First-principles data

Crystal; Symmetry; Method; Energy separation between the two highest valence bands [eV]
PdNa₂C₂; P3̄m1; r²SCAN; 0.00
HgTlCl₃; Pnma; r²SCAN+rVV10; 0.00
NaAgRe2O8; C2/m; r²SCAN+rVV10; 0.05
Ag₃GeP₇; P2₁/m; r²SCAN; 0.08
SrCaIn2Br6; R3; r²SCAN+rVV10; 0.03
Cu₂RbI₃; Pnma; r²SCAN+rVV10; 0.00
GeSCl₂; Pnna; r²SCAN+rVV10; 0.00
Ca₂SiS₄; P2₁/m; r²SCAN; 0.39
Cd₂MgP₂; P3̄m1; r²SCAN; 0.00
C3H5N7O7; Pc; r²SCAN+rVV10; 0.00
PdGeSe₃; C2/m; r²SCAN+rVV10; 0.31
PtLa₂RaO₅; P4/mbm; r²SCAN; 0.11
Bi₂PrO₄I; P4/mmm; r²SCAN; 0.17
BiCoSe; P213; r²SCAN; 0.26
C22H16F6O2S2; P-1; r²SCAN+rVV10; 0.84
Ba4Nb2O9; P-3m1; r²SCAN; 0.04